Calculated properties

Mo3In in Cmmm, on the lattice of Nb3In by optB86b-vdW => DOS within ~0.2 eV of EF 0.771 states/eV per atom, average vF 4.451 10⁵ m/s